Simulation summary

Within Boltzmann equation in r2SCAN, with Mg's mass set to 63.3, Mg$_3$Se$_2$S (No. 36) (temperature: 300, mass of: Mg, mass: 63.3) is found to have a relative coherence contribution to the lattice thermal conductivity at 300 K (BTE, r2SCAN, one element's mass changed) of 1.25 %, a 4-phonon to total scattering rate ratio τ$_{4ph}$⁻¹/τ$_{tot}$⁻¹ for heat-carrying modes with one element's mass rescaled (phonon BTE, r2SCAN, 300 K) of 12.4 %, a Λ$_{50}$ at 300 K (phonon BTE, r2SCAN, mass of one element changed) of 124.5 nm, an a-axis lattice thermal conductivity κ$_{lat}$ at 300 K with mass substitution on one element (r2SCAN, phonon BTE) of 10.74 W m⁻¹ K⁻¹, a b-direction κ$_{ph}$ at 300 K from the Peierls–Boltzmann equation at the r²SCAN level, with one element assigned a different atomic mass of 11.26 W m⁻¹ K⁻¹ and a κ$_L$ along c at 300 K (r2SCAN BTE, mass of one atomic species changed) of 12.10 W m⁻¹ K⁻¹.
Within Boltzmann equation in r2SCAN+rVV10, with Li's mass set to 107.9, chalcopyrite LiGaTe2 (I-42d) (temperature: 300, mass of: Li, mass: 107.9) is found to have a relative coherence contribution to the lattice thermal conductivity at 300 K (BTE, r2SCAN, one element's mass changed) of 2.87 %, a 4-phonon to total scattering rate ratio τ$_{4ph}$⁻¹/τ$_{tot}$⁻¹ for heat-carrying modes with one element's mass rescaled (phonon BTE, r2SCAN, 300 K) of 14.8 %, a Λ$_{50}$ at 300 K (phonon BTE, r2SCAN, mass of one element changed) of 78.2 nm, an a-axis lattice thermal conductivity κ$_{lat}$ at 300 K with mass substitution on one element (r2SCAN, phonon BTE) of 2.49 W m⁻¹ K⁻¹, a b-direction κ$_{ph}$ at 300 K from the Peierls–Boltzmann equation at the r²SCAN level, with one element assigned a different atomic mass of 2.49 W m⁻¹ K⁻¹ and a κ$_L$ along c at 300 K (r2SCAN BTE, mass of one atomic species changed) of 3.03 W m⁻¹ K⁻¹.
Cd$_3$BeTe$_4$ (No. 121) (temperature: 300, mass of: Cd, mass: 300.0) was studied in Boltzmann equation in r2SCAN, with Cd's mass set to 300, where its relative coherence contribution to the lattice thermal conductivity at 300 K (BTE, r2SCAN, one element's mass changed) equals 1.73 %, its 4-phonon to total scattering rate ratio τ$_{4ph}$⁻¹/τ$_{tot}$⁻¹ for heat-carrying modes with one element's mass rescaled (phonon BTE, r2SCAN, 300 K) equals 16.3 %, its Λ$_{50}$ at 300 K (phonon BTE, r2SCAN, mass of one element changed) equals 191.8 nm, its a-axis lattice thermal conductivity κ$_{lat}$ at 300 K with mass substitution on one element (r2SCAN, phonon BTE) equals 2.84 W m⁻¹ K⁻¹, its b-direction κ$_{ph}$ at 300 K from the Peierls–Boltzmann equation at the r²SCAN level, with one element assigned a different atomic mass equals 2.84 W m⁻¹ K⁻¹ and its κ$_L$ along c at 300 K (r2SCAN BTE, mass of one atomic species changed) equals 2.49 W m⁻¹ K⁻¹.
Li$_2$ZnSiTe$_4$ (No. 121) (temperature: 300, mass of: Li, mass: 63.5) was studied in Boltzmann equation in r2SCAN, with Li's mass set to 63.5, where its relative coherence contribution to the lattice thermal conductivity at 300 K (BTE, r2SCAN, one element's mass changed) equals 2.50 %, its 4-phonon to total scattering rate ratio τ$_{4ph}$⁻¹/τ$_{tot}$⁻¹ for heat-carrying modes with one element's mass rescaled (phonon BTE, r2SCAN, 300 K) equals 14.7 %, its Λ$_{50}$ at 300 K (phonon BTE, r2SCAN, mass of one element changed) equals 53.3 nm, its a-axis lattice thermal conductivity κ$_{lat}$ at 300 K with mass substitution on one element (r2SCAN, phonon BTE) equals 4.08 W m⁻¹ K⁻¹, its b-direction κ$_{ph}$ at 300 K from the Peierls–Boltzmann equation at the r²SCAN level, with one element assigned a different atomic mass equals 4.08 W m⁻¹ K⁻¹ and its κ$_L$ along c at 300 K (r2SCAN BTE, mass of one atomic species changed) equals 2.07 W m⁻¹ K⁻¹.
CaBe$_2$As$_2$ (No. 164) (temperature: 300, mass of: Ca, mass: 24.3) was studied in Boltzmann equation in r2SCAN, with Ca's mass set to 24.3, where its relative coherence contribution to the lattice thermal conductivity at 300 K (BTE, r2SCAN, one element's mass changed) equals 0.38 %, its 4-phonon to total scattering rate ratio τ$_{4ph}$⁻¹/τ$_{tot}$⁻¹ for heat-carrying modes with one element's mass rescaled (phonon BTE, r2SCAN, 300 K) equals 8.4 %, its Λ$_{50}$ at 300 K (phonon BTE, r2SCAN, mass of one element changed) equals 51.8 nm, its a-axis lattice thermal conductivity κ$_{lat}$ at 300 K with mass substitution on one element (r2SCAN, phonon BTE) equals 27.56 W m⁻¹ K⁻¹, its b-direction κ$_{ph}$ at 300 K from the Peierls–Boltzmann equation at the r²SCAN level, with one element assigned a different atomic mass equals 27.56 W m⁻¹ K⁻¹ and its κ$_L$ along c at 300 K (r2SCAN BTE, mass of one atomic species changed) equals 14.69 W m⁻¹ K⁻¹.
Within Boltzmann equation in r2SCAN, with In's mass set to 42.3, InGaO$_3$ II (temperature: 300, grain: 20, mass of: In, mass: 42.3) is found to have a relative coherence contribution to the lattice thermal conductivity at 300 K (BTE, r2SCAN, one element's mass changed) of 1.62 %, a 4-phonon to total scattering rate ratio τ$_{4ph}$⁻¹/τ$_{tot}$⁻¹ for heat-carrying modes with one element's mass rescaled (phonon BTE, r2SCAN, 300 K) of 3.5 %, a Λ$_{50}$ at 300 K (phonon BTE, r2SCAN, mass of one element changed) of 56.0 nm, an a-axis lattice thermal conductivity κ$_{lat}$ at 300 K with mass substitution on one element (r2SCAN, phonon BTE) of 26.52 W m⁻¹ K⁻¹, a b-direction κ$_{ph}$ at 300 K from the Peierls–Boltzmann equation at the r²SCAN level, with one element assigned a different atomic mass of 26.52 W m⁻¹ K⁻¹ and a κ$_L$ along c at 300 K (r2SCAN BTE, mass of one atomic species changed) of 21.77 W m⁻¹ K⁻¹.
BaNd$_2$ZnS$_5$ (No. 140) (temperature: 300, mass of: Ba, mass: 40.0) was studied in Boltzmann equation in r2SCAN, with Ba's mass set to 40, where its relative coherence contribution to the lattice thermal conductivity at 300 K (BTE, r2SCAN, one element's mass changed) equals 17.00 %, its 4-phonon to total scattering rate ratio τ$_{4ph}$⁻¹/τ$_{tot}$⁻¹ for heat-carrying modes with one element's mass rescaled (phonon BTE, r2SCAN, 300 K) equals 9.0 %, its Λ$_{50}$ at 300 K (phonon BTE, r2SCAN, mass of one element changed) equals 19.8 nm, its a-axis lattice thermal conductivity κ$_{lat}$ at 300 K with mass substitution on one element (r2SCAN, phonon BTE) equals 1.60 W m⁻¹ K⁻¹, its b-direction κ$_{ph}$ at 300 K from the Peierls–Boltzmann equation at the r²SCAN level, with one element assigned a different atomic mass equals 1.60 W m⁻¹ K⁻¹ and its κ$_L$ along c at 300 K (r2SCAN BTE, mass of one atomic species changed) equals 1.60 W m⁻¹ K⁻¹.
Within Boltzmann equation in r2SCAN, with B's mass set to 27, Cu2InBS4 (I-4) (temperature: 300, mass of: B, mass: 27.0) is found to have a relative coherence contribution to the lattice thermal conductivity at 300 K (BTE, r2SCAN, one element's mass changed) of 3.63 %, a 4-phonon to total scattering rate ratio τ$_{4ph}$⁻¹/τ$_{tot}$⁻¹ for heat-carrying modes with one element's mass rescaled (phonon BTE, r2SCAN, 300 K) of 11.6 %, a Λ$_{50}$ at 300 K (phonon BTE, r2SCAN, mass of one element changed) of 64.0 nm, an a-axis lattice thermal conductivity κ$_{lat}$ at 300 K with mass substitution on one element (r2SCAN, phonon BTE) of 4.16 W m⁻¹ K⁻¹, a b-direction κ$_{ph}$ at 300 K from the Peierls–Boltzmann equation at the r²SCAN level, with one element assigned a different atomic mass of 4.16 W m⁻¹ K⁻¹ and a κ$_L$ along c at 300 K (r2SCAN BTE, mass of one atomic species changed) of 4.13 W m⁻¹ K⁻¹.
scandium disilicate (No. 14) (temperature: 300, grain: 20, mass of: Sc, mass: 114.8) was studied in Boltzmann equation in r2SCAN, with Sc's mass set to 114.8, where its relative coherence contribution to the lattice thermal conductivity at 300 K (BTE, r2SCAN, one element's mass changed) equals 4.34 %, its 4-phonon to total scattering rate ratio τ$_{4ph}$⁻¹/τ$_{tot}$⁻¹ for heat-carrying modes with one element's mass rescaled (phonon BTE, r2SCAN, 300 K) equals 8.4 %, its Λ$_{50}$ at 300 K (phonon BTE, r2SCAN, mass of one element changed) equals 54.3 nm, its a-axis lattice thermal conductivity κ$_{lat}$ at 300 K with mass substitution on one element (r2SCAN, phonon BTE) equals 7.26 W m⁻¹ K⁻¹, its b-direction κ$_{ph}$ at 300 K from the Peierls–Boltzmann equation at the r²SCAN level, with one element assigned a different atomic mass equals 6.38 W m⁻¹ K⁻¹ and its κ$_L$ along c at 300 K (r2SCAN BTE, mass of one atomic species changed) equals 7.36 W m⁻¹ K⁻¹.
MgBe$_2$Te$_3$ (No. 9) (temperature: 300, mass of: Mg, mass: 65.4) was studied in Boltzmann equation in r2SCAN, with Mg's mass set to 65.4, where its relative coherence contribution to the lattice thermal conductivity at 300 K (BTE, r2SCAN, one element's mass changed) equals 1.14 %, its 4-phonon to total scattering rate ratio τ$_{4ph}$⁻¹/τ$_{tot}$⁻¹ for heat-carrying modes with one element's mass rescaled (phonon BTE, r2SCAN, 300 K) equals 6.6 %, its Λ$_{50}$ at 300 K (phonon BTE, r2SCAN, mass of one element changed) equals 187.5 nm, its a-axis lattice thermal conductivity κ$_{lat}$ at 300 K with mass substitution on one element (r2SCAN, phonon BTE) equals 10.99 W m⁻¹ K⁻¹, its b-direction κ$_{ph}$ at 300 K from the Peierls–Boltzmann equation at the r²SCAN level, with one element assigned a different atomic mass equals 10.31 W m⁻¹ K⁻¹ and its κ$_L$ along c at 300 K (r2SCAN BTE, mass of one atomic species changed) equals 10.87 W m⁻¹ K⁻¹.
holmium oxysulfide (No. 164) (temperature: 300, mass of: Ho, mass: 91.2) was studied in Boltzmann equation in r2SCAN+rVV10, with Ho's mass set to 91.2, where its relative coherence contribution to the lattice thermal conductivity at 300 K (BTE, r2SCAN, one element's mass changed) equals 0.60 %, its 4-phonon to total scattering rate ratio τ$_{4ph}$⁻¹/τ$_{tot}$⁻¹ for heat-carrying modes with one element's mass rescaled (phonon BTE, r2SCAN, 300 K) equals 3.1 %, its Λ$_{50}$ at 300 K (phonon BTE, r2SCAN, mass of one element changed) equals 73.7 nm, its a-axis lattice thermal conductivity κ$_{lat}$ at 300 K with mass substitution on one element (r2SCAN, phonon BTE) equals 21.22 W m⁻¹ K⁻¹, its b-direction κ$_{ph}$ at 300 K from the Peierls–Boltzmann equation at the r²SCAN level, with one element assigned a different atomic mass equals 21.22 W m⁻¹ K⁻¹ and its κ$_L$ along c at 300 K (r2SCAN BTE, mass of one atomic species changed) equals 14.81 W m⁻¹ K⁻¹.
Within Boltzmann equation in r2SCAN+D4, with S's mass set to 79, gallium(II) sulfide (No. 160) (temperature: 300, mass of: S, mass: 79.0) is found to have a relative coherence contribution to the lattice thermal conductivity at 300 K (BTE, r2SCAN, one element's mass changed) of 0.12 %, a 4-phonon to total scattering rate ratio τ$_{4ph}$⁻¹/τ$_{tot}$⁻¹ for heat-carrying modes with one element's mass rescaled (phonon BTE, r2SCAN, 300 K) of 10.0 %, a Λ$_{50}$ at 300 K (phonon BTE, r2SCAN, mass of one element changed) of 111.0 nm, an a-axis lattice thermal conductivity κ$_{lat}$ at 300 K with mass substitution on one element (r2SCAN, phonon BTE) of 35.53 W m⁻¹ K⁻¹, a b-direction κ$_{ph}$ at 300 K from the Peierls–Boltzmann equation at the r²SCAN level, with one element assigned a different atomic mass of 35.53 W m⁻¹ K⁻¹ and a κ$_L$ along c at 300 K (r2SCAN BTE, mass of one atomic species changed) of 1.87 W m⁻¹ K⁻¹.
Within Boltzmann equation in r2SCAN, with S's mass set to 127.6, Cd$_3$Te$_2$S (No. 9) (temperature: 300, mass of: S, mass: 127.6) is found to have a relative coherence contribution to the lattice thermal conductivity at 300 K (BTE, r2SCAN, one element's mass changed) of 4.01 %, a 4-phonon to total scattering rate ratio τ$_{4ph}$⁻¹/τ$_{tot}$⁻¹ for heat-carrying modes with one element's mass rescaled (phonon BTE, r2SCAN, 300 K) of 22.4 %, a Λ$_{50}$ at 300 K (phonon BTE, r2SCAN, mass of one element changed) of 123.3 nm, an a-axis lattice thermal conductivity κ$_{lat}$ at 300 K with mass substitution on one element (r2SCAN, phonon BTE) of 4.00 W m⁻¹ K⁻¹, a b-direction κ$_{ph}$ at 300 K from the Peierls–Boltzmann equation at the r²SCAN level, with one element assigned a different atomic mass of 3.90 W m⁻¹ K⁻¹ and a κ$_L$ along c at 300 K (r2SCAN BTE, mass of one atomic species changed) of 4.05 W m⁻¹ K⁻¹.
MgCd$_4$Se$_5$ (No. 82) (temperature: 300, mass of: Se, mass: 32.1) was studied in Boltzmann equation in r2SCAN+rVV10, with Se's mass set to 32.1, where its relative coherence contribution to the lattice thermal conductivity at 300 K (BTE, r2SCAN, one element's mass changed) equals 1.73 %, its 4-phonon to total scattering rate ratio τ$_{4ph}$⁻¹/τ$_{tot}$⁻¹ for heat-carrying modes with one element's mass rescaled (phonon BTE, r2SCAN, 300 K) equals 27.9 %, its Λ$_{50}$ at 300 K (phonon BTE, r2SCAN, mass of one element changed) equals 227.6 nm, its a-axis lattice thermal conductivity κ$_{lat}$ at 300 K with mass substitution on one element (r2SCAN, phonon BTE) equals 5.56 W m⁻¹ K⁻¹, its b-direction κ$_{ph}$ at 300 K from the Peierls–Boltzmann equation at the r²SCAN level, with one element assigned a different atomic mass equals 5.56 W m⁻¹ K⁻¹ and its κ$_L$ along c at 300 K (r2SCAN BTE, mass of one atomic species changed) equals 4.47 W m⁻¹ K⁻¹.
Within Boltzmann equation in r2SCAN, with Os's mass set to 101.1, OsSn (No. 198) (temperature: 300, mass of: Os, mass: 101.1) is found to have a relative coherence contribution to the lattice thermal conductivity at 300 K (BTE, r2SCAN, one element's mass changed) of 3.73 %, a 4-phonon to total scattering rate ratio τ$_{4ph}$⁻¹/τ$_{tot}$⁻¹ for heat-carrying modes with one element's mass rescaled (phonon BTE, r2SCAN, 300 K) of 4.9 %, a Λ$_{50}$ at 300 K (phonon BTE, r2SCAN, mass of one element changed) of 17.2 nm, an a-axis lattice thermal conductivity κ$_{lat}$ at 300 K with mass substitution on one element (r2SCAN, phonon BTE) of 4.43 W m⁻¹ K⁻¹, a b-direction κ$_{ph}$ at 300 K from the Peierls–Boltzmann equation at the r²SCAN level, with one element assigned a different atomic mass of 4.43 W m⁻¹ K⁻¹ and a κ$_L$ along c at 300 K (r2SCAN BTE, mass of one atomic species changed) of 4.43 W m⁻¹ K⁻¹.
wurtzite-stannite copper cadmium germanium sulfide (No. 31) (temperature: 300, mass of: Cu, mass: 107.9) was studied in Boltzmann equation in r2SCAN, with Cu's mass set to 107.9, where its relative coherence contribution to the lattice thermal conductivity at 300 K (BTE, r2SCAN, one element's mass changed) equals 3.41 %, its 4-phonon to total scattering rate ratio τ$_{4ph}$⁻¹/τ$_{tot}$⁻¹ for heat-carrying modes with one element's mass rescaled (phonon BTE, r2SCAN, 300 K) equals 14.5 %, its Λ$_{50}$ at 300 K (phonon BTE, r2SCAN, mass of one element changed) equals 121.2 nm, its a-axis lattice thermal conductivity κ$_{lat}$ at 300 K with mass substitution on one element (r2SCAN, phonon BTE) equals 3.66 W m⁻¹ K⁻¹, its b-direction κ$_{ph}$ at 300 K from the Peierls–Boltzmann equation at the r²SCAN level, with one element assigned a different atomic mass equals 2.92 W m⁻¹ K⁻¹ and its κ$_L$ along c at 300 K (r2SCAN BTE, mass of one atomic species changed) equals 3.60 W m⁻¹ K⁻¹.
carlfriesite (CaTe$_3$O$_8$) (temperature: 300, mass of: Ca, mass: 87.6) was studied in Boltzmann equation in r2SCAN, with Ca's mass set to 87.6, where its relative coherence contribution to the lattice thermal conductivity at 300 K (BTE, r2SCAN, one element's mass changed) equals 9.17 %, its 4-phonon to total scattering rate ratio τ$_{4ph}$⁻¹/τ$_{tot}$⁻¹ for heat-carrying modes with one element's mass rescaled (phonon BTE, r2SCAN, 300 K) equals 4.4 %, its Λ$_{50}$ at 300 K (phonon BTE, r2SCAN, mass of one element changed) equals 29.7 nm, its a-axis lattice thermal conductivity κ$_{lat}$ at 300 K with mass substitution on one element (r2SCAN, phonon BTE) equals 3.58 W m⁻¹ K⁻¹, its b-direction κ$_{ph}$ at 300 K from the Peierls–Boltzmann equation at the r²SCAN level, with one element assigned a different atomic mass equals 2.71 W m⁻¹ K⁻¹ and its κ$_L$ along c at 300 K (r2SCAN BTE, mass of one atomic species changed) equals 5.11 W m⁻¹ K⁻¹.
AgGa$_3$As$_2$Se$_2$ (No. 5) (temperature: 300, mass of: Ag, mass: 300.0) was studied in Boltzmann equation in r2SCAN, with Ag's mass set to 300, where its relative coherence contribution to the lattice thermal conductivity at 300 K (BTE, r2SCAN, one element's mass changed) equals 3.00 %, its 4-phonon to total scattering rate ratio τ$_{4ph}$⁻¹/τ$_{tot}$⁻¹ for heat-carrying modes with one element's mass rescaled (phonon BTE, r2SCAN, 300 K) equals 15.0 %, its Λ$_{50}$ at 300 K (phonon BTE, r2SCAN, mass of one element changed) equals 94.9 nm, its a-axis lattice thermal conductivity κ$_{lat}$ at 300 K with mass substitution on one element (r2SCAN, phonon BTE) equals 2.95 W m⁻¹ K⁻¹, its b-direction κ$_{ph}$ at 300 K from the Peierls–Boltzmann equation at the r²SCAN level, with one element assigned a different atomic mass equals 3.25 W m⁻¹ K⁻¹ and its κ$_L$ along c at 300 K (r2SCAN BTE, mass of one atomic species changed) equals 3.55 W m⁻¹ K⁻¹.
MgSiAsP (Cc) (temperature: 300, mass of: Mg, mass: 9.0) was studied in Boltzmann equation in r2SCAN+rVV10, with Mg's mass set to 9, where its relative coherence contribution to the lattice thermal conductivity at 300 K (BTE, r2SCAN, one element's mass changed) equals 0.00 %, its 4-phonon to total scattering rate ratio τ$_{4ph}$⁻¹/τ$_{tot}$⁻¹ for heat-carrying modes with one element's mass rescaled (phonon BTE, r2SCAN, 300 K) equals 7.0 %, its Λ$_{50}$ at 300 K (phonon BTE, r2SCAN, mass of one element changed) equals 235.4 nm, its a-axis lattice thermal conductivity κ$_{lat}$ at 300 K with mass substitution on one element (r2SCAN, phonon BTE) equals 21.93 W m⁻¹ K⁻¹, its b-direction κ$_{ph}$ at 300 K from the Peierls–Boltzmann equation at the r²SCAN level, with one element assigned a different atomic mass equals 20.60 W m⁻¹ K⁻¹ and its κ$_L$ along c at 300 K (r2SCAN BTE, mass of one atomic species changed) equals 22.23 W m⁻¹ K⁻¹.
Ca$_4$PdO$_6$ (No. 167) (temperature: 300, mass of: Ca, mass: 137.3) was studied in Boltzmann equation in r2SCAN, with Ca's mass set to 137.3, where its relative coherence contribution to the lattice thermal conductivity at 300 K (BTE, r2SCAN, one element's mass changed) equals 12.81 %, its 4-phonon to total scattering rate ratio τ$_{4ph}$⁻¹/τ$_{tot}$⁻¹ for heat-carrying modes with one element's mass rescaled (phonon BTE, r2SCAN, 300 K) equals 7.9 %, its Λ$_{50}$ at 300 K (phonon BTE, r2SCAN, mass of one element changed) equals 18.5 nm, its a-axis lattice thermal conductivity κ$_{lat}$ at 300 K with mass substitution on one element (r2SCAN, phonon BTE) equals 2.54 W m⁻¹ K⁻¹, its b-direction κ$_{ph}$ at 300 K from the Peierls–Boltzmann equation at the r²SCAN level, with one element assigned a different atomic mass equals 2.54 W m⁻¹ K⁻¹ and its κ$_L$ along c at 300 K (r2SCAN BTE, mass of one atomic species changed) equals 3.72 W m⁻¹ K⁻¹.
2H-silver cobalt oxide (temperature: 300, mass of: Ag, mass: 59.0) was studied in Boltzmann equation in r2SCAN, with Ag's mass set to 59, where its relative coherence contribution to the lattice thermal conductivity at 300 K (BTE, r2SCAN, one element's mass changed) equals 0.12 %, its 4-phonon to total scattering rate ratio τ$_{4ph}$⁻¹/τ$_{tot}$⁻¹ for heat-carrying modes with one element's mass rescaled (phonon BTE, r2SCAN, 300 K) equals 10.9 %, its Λ$_{50}$ at 300 K (phonon BTE, r2SCAN, mass of one element changed) equals 76.6 nm, its a-axis lattice thermal conductivity κ$_{lat}$ at 300 K with mass substitution on one element (r2SCAN, phonon BTE) equals 93.90 W m⁻¹ K⁻¹, its b-direction κ$_{ph}$ at 300 K from the Peierls–Boltzmann equation at the r²SCAN level, with one element assigned a different atomic mass equals 93.90 W m⁻¹ K⁻¹ and its κ$_L$ along c at 300 K (r2SCAN BTE, mass of one atomic species changed) equals 46.64 W m⁻¹ K⁻¹.
LuZnAsO (No. 129) (temperature: 300, mass of: Lu, mass: 65.4) was studied in Boltzmann equation in r2SCAN, with Lu's mass set to 65.4, where its relative coherence contribution to the lattice thermal conductivity at 300 K (BTE, r2SCAN, one element's mass changed) equals 4.31 %, its 4-phonon to total scattering rate ratio τ$_{4ph}$⁻¹/τ$_{tot}$⁻¹ for heat-carrying modes with one element's mass rescaled (phonon BTE, r2SCAN, 300 K) equals 10.3 %, its Λ$_{50}$ at 300 K (phonon BTE, r2SCAN, mass of one element changed) equals 10.5 nm, its a-axis lattice thermal conductivity κ$_{lat}$ at 300 K with mass substitution on one element (r2SCAN, phonon BTE) equals 5.67 W m⁻¹ K⁻¹, its b-direction κ$_{ph}$ at 300 K from the Peierls–Boltzmann equation at the r²SCAN level, with one element assigned a different atomic mass equals 5.67 W m⁻¹ K⁻¹ and its κ$_L$ along c at 300 K (r2SCAN BTE, mass of one atomic species changed) equals 2.76 W m⁻¹ K⁻¹.
Within Boltzmann equation in r2SCAN, with O's mass set to 160, ScAlCO (P63mc) (temperature: 300, mass of: O, mass: 160.0) is found to have a relative coherence contribution to the lattice thermal conductivity at 300 K (BTE, r2SCAN, one element's mass changed) of 0.78 %, a 4-phonon to total scattering rate ratio τ$_{4ph}$⁻¹/τ$_{tot}$⁻¹ for heat-carrying modes with one element's mass rescaled (phonon BTE, r2SCAN, 300 K) of 3.0 %, a Λ$_{50}$ at 300 K (phonon BTE, r2SCAN, mass of one element changed) of 106.9 nm, an a-axis lattice thermal conductivity κ$_{lat}$ at 300 K with mass substitution on one element (r2SCAN, phonon BTE) of 15.78 W m⁻¹ K⁻¹, a b-direction κ$_{ph}$ at 300 K from the Peierls–Boltzmann equation at the r²SCAN level, with one element assigned a different atomic mass of 15.78 W m⁻¹ K⁻¹ and a κ$_L$ along c at 300 K (r2SCAN BTE, mass of one atomic species changed) of 16.35 W m⁻¹ K⁻¹.
Within Boltzmann equation in r2SCAN, with Al's mass set to 114.8, ZnAl2SnP4 (I-42m) (temperature: 300, grain: 20, mass of: Al, mass: 114.8) is found to have a relative coherence contribution to the lattice thermal conductivity at 300 K (BTE, r2SCAN, one element's mass changed) of 0.14 %, a 4-phonon to total scattering rate ratio τ$_{4ph}$⁻¹/τ$_{tot}$⁻¹ for heat-carrying modes with one element's mass rescaled (phonon BTE, r2SCAN, 300 K) of 15.4 %, a Λ$_{50}$ at 300 K (phonon BTE, r2SCAN, mass of one element changed) of 472.0 nm, an a-axis lattice thermal conductivity κ$_{lat}$ at 300 K with mass substitution on one element (r2SCAN, phonon BTE) of 56.02 W m⁻¹ K⁻¹, a b-direction κ$_{ph}$ at 300 K from the Peierls–Boltzmann equation at the r²SCAN level, with one element assigned a different atomic mass of 56.02 W m⁻¹ K⁻¹ and a κ$_L$ along c at 300 K (r2SCAN BTE, mass of one atomic species changed) of 52.25 W m⁻¹ K⁻¹.
Within Boltzmann equation in r2SCAN+rVV10, with Hg's mass set to 112.4, Mg2HgTe3 (Imm2) (temperature: 300, mass of: Hg, mass: 112.4) is found to have a relative coherence contribution to the lattice thermal conductivity at 300 K (BTE, r2SCAN, one element's mass changed) of 3.28 %, a 4-phonon to total scattering rate ratio τ$_{4ph}$⁻¹/τ$_{tot}$⁻¹ for heat-carrying modes with one element's mass rescaled (phonon BTE, r2SCAN, 300 K) of 27.5 %, a Λ$_{50}$ at 300 K (phonon BTE, r2SCAN, mass of one element changed) of 73.2 nm, an a-axis lattice thermal conductivity κ$_{lat}$ at 300 K with mass substitution on one element (r2SCAN, phonon BTE) of 2.68 W m⁻¹ K⁻¹, a b-direction κ$_{ph}$ at 300 K from the Peierls–Boltzmann equation at the r²SCAN level, with one element assigned a different atomic mass of 1.94 W m⁻¹ K⁻¹ and a κ$_L$ along c at 300 K (r2SCAN BTE, mass of one atomic species changed) of 1.99 W m⁻¹ K⁻¹.
Y2ZrO5 (Pnma) (temperature: 300, mass of: Zr, mass: 27.0) was studied in Boltzmann equation in r2SCAN, with Zr's mass set to 27, where its relative coherence contribution to the lattice thermal conductivity at 300 K (BTE, r2SCAN, one element's mass changed) equals 12.00 %, its 4-phonon to total scattering rate ratio τ$_{4ph}$⁻¹/τ$_{tot}$⁻¹ for heat-carrying modes with one element's mass rescaled (phonon BTE, r2SCAN, 300 K) equals 3.0 %, its Λ$_{50}$ at 300 K (phonon BTE, r2SCAN, mass of one element changed) equals 35.3 nm, its a-axis lattice thermal conductivity κ$_{lat}$ at 300 K with mass substitution on one element (r2SCAN, phonon BTE) equals 4.57 W m⁻¹ K⁻¹, its b-direction κ$_{ph}$ at 300 K from the Peierls–Boltzmann equation at the r²SCAN level, with one element assigned a different atomic mass equals 7.99 W m⁻¹ K⁻¹ and its κ$_L$ along c at 300 K (r2SCAN BTE, mass of one atomic species changed) equals 4.22 W m⁻¹ K⁻¹.
1T-HfS2 (P-3m1) (temperature: 300, mass of: S, mass: 154.5) was studied in Boltzmann equation in r2SCAN+rVV10, with S's mass set to 154.5, where its relative coherence contribution to the lattice thermal conductivity at 300 K (BTE, r2SCAN, one element's mass changed) equals 0.00 %, its 4-phonon to total scattering rate ratio τ$_{4ph}$⁻¹/τ$_{tot}$⁻¹ for heat-carrying modes with one element's mass rescaled (phonon BTE, r2SCAN, 300 K) equals 7.0 %, its Λ$_{50}$ at 300 K (phonon BTE, r2SCAN, mass of one element changed) equals 64.8 nm, its a-axis lattice thermal conductivity κ$_{lat}$ at 300 K with mass substitution on one element (r2SCAN, phonon BTE) equals 13.09 W m⁻¹ K⁻¹, its b-direction κ$_{ph}$ at 300 K from the Peierls–Boltzmann equation at the r²SCAN level, with one element assigned a different atomic mass equals 13.09 W m⁻¹ K⁻¹ and its κ$_L$ along c at 300 K (r2SCAN BTE, mass of one atomic species changed) equals 2.06 W m⁻¹ K⁻¹.
chalcopyrite BeSiAs$_2$ (temperature: 300, mass of: Be, mass: 65.4) was studied in Boltzmann equation in r2SCAN+rVV10, with Be's mass set to 65.4, where its relative coherence contribution to the lattice thermal conductivity at 300 K (BTE, r2SCAN, one element's mass changed) equals 0.51 %, its 4-phonon to total scattering rate ratio τ$_{4ph}$⁻¹/τ$_{tot}$⁻¹ for heat-carrying modes with one element's mass rescaled (phonon BTE, r2SCAN, 300 K) equals 7.0 %, its Λ$_{50}$ at 300 K (phonon BTE, r2SCAN, mass of one element changed) equals 234.2 nm, its a-axis lattice thermal conductivity κ$_{lat}$ at 300 K with mass substitution on one element (r2SCAN, phonon BTE) equals 47.21 W m⁻¹ K⁻¹, its b-direction κ$_{ph}$ at 300 K from the Peierls–Boltzmann equation at the r²SCAN level, with one element assigned a different atomic mass equals 47.21 W m⁻¹ K⁻¹ and its κ$_L$ along c at 300 K (r2SCAN BTE, mass of one atomic species changed) equals 44.64 W m⁻¹ K⁻¹.
Mg$_2$SeS (No. 115) (temperature: 300, mass of: Mg, mass: 65.4) was studied in Boltzmann equation in r2SCAN, with Mg's mass set to 65.4, where its relative coherence contribution to the lattice thermal conductivity at 300 K (BTE, r2SCAN, one element's mass changed) equals 0.48 %, its 4-phonon to total scattering rate ratio τ$_{4ph}$⁻¹/τ$_{tot}$⁻¹ for heat-carrying modes with one element's mass rescaled (phonon BTE, r2SCAN, 300 K) equals 10.7 %, its Λ$_{50}$ at 300 K (phonon BTE, r2SCAN, mass of one element changed) equals 92.6 nm, its a-axis lattice thermal conductivity κ$_{lat}$ at 300 K with mass substitution on one element (r2SCAN, phonon BTE) equals 16.40 W m⁻¹ K⁻¹, its b-direction κ$_{ph}$ at 300 K from the Peierls–Boltzmann equation at the r²SCAN level, with one element assigned a different atomic mass equals 16.40 W m⁻¹ K⁻¹ and its κ$_L$ along c at 300 K (r2SCAN BTE, mass of one atomic species changed) equals 13.71 W m⁻¹ K⁻¹.
Within Boltzmann equation in r2SCAN+rVV10, with Ga's mass set to 114.8, GaSbS$_4$ (No. 10) (temperature: 300, mass of: Ga, mass: 114.8) is found to have a relative coherence contribution to the lattice thermal conductivity at 300 K (BTE, r2SCAN, one element's mass changed) of 3.00 %, a 4-phonon to total scattering rate ratio τ$_{4ph}$⁻¹/τ$_{tot}$⁻¹ for heat-carrying modes with one element's mass rescaled (phonon BTE, r2SCAN, 300 K) of 5.0 %, a Λ$_{50}$ at 300 K (phonon BTE, r2SCAN, mass of one element changed) of 42.7 nm, an a-axis lattice thermal conductivity κ$_{lat}$ at 300 K with mass substitution on one element (r2SCAN, phonon BTE) of 6.29 W m⁻¹ K⁻¹, a b-direction κ$_{ph}$ at 300 K from the Peierls–Boltzmann equation at the r²SCAN level, with one element assigned a different atomic mass of 6.70 W m⁻¹ K⁻¹ and a κ$_L$ along c at 300 K (r2SCAN BTE, mass of one atomic species changed) of 1.67 W m⁻¹ K⁻¹.
Within Boltzmann equation in r2SCAN, with As's mass set to 31, ZnGeAsP (No. 9) (temperature: 300, mass of: As, mass: 31.0) is found to have a relative coherence contribution to the lattice thermal conductivity at 300 K (BTE, r2SCAN, one element's mass changed) of 0.42 %, a 4-phonon to total scattering rate ratio τ$_{4ph}$⁻¹/τ$_{tot}$⁻¹ for heat-carrying modes with one element's mass rescaled (phonon BTE, r2SCAN, 300 K) of 10.4 %, a Λ$_{50}$ at 300 K (phonon BTE, r2SCAN, mass of one element changed) of 420.9 nm, an a-axis lattice thermal conductivity κ$_{lat}$ at 300 K with mass substitution on one element (r2SCAN, phonon BTE) of 33.93 W m⁻¹ K⁻¹, a b-direction κ$_{ph}$ at 300 K from the Peierls–Boltzmann equation at the r²SCAN level, with one element assigned a different atomic mass of 33.09 W m⁻¹ K⁻¹ and a κ$_L$ along c at 300 K (r2SCAN BTE, mass of one atomic species changed) of 35.14 W m⁻¹ K⁻¹.
Within Boltzmann equation in r2SCAN, with Ta's mass set to 92.9, Ta2O5 (Pmmn) (temperature: 300, mass of: Ta, mass: 92.9) is found to have a relative coherence contribution to the lattice thermal conductivity at 300 K (BTE, r2SCAN, one element's mass changed) of 5.97 %, a 4-phonon to total scattering rate ratio τ$_{4ph}$⁻¹/τ$_{tot}$⁻¹ for heat-carrying modes with one element's mass rescaled (phonon BTE, r2SCAN, 300 K) of 10.8 %, a Λ$_{50}$ at 300 K (phonon BTE, r2SCAN, mass of one element changed) of 17.2 nm, an a-axis lattice thermal conductivity κ$_{lat}$ at 300 K with mass substitution on one element (r2SCAN, phonon BTE) of 11.22 W m⁻¹ K⁻¹, a b-direction κ$_{ph}$ at 300 K from the Peierls–Boltzmann equation at the r²SCAN level, with one element assigned a different atomic mass of 5.88 W m⁻¹ K⁻¹ and a κ$_L$ along c at 300 K (r2SCAN BTE, mass of one atomic species changed) of 16.76 W m⁻¹ K⁻¹.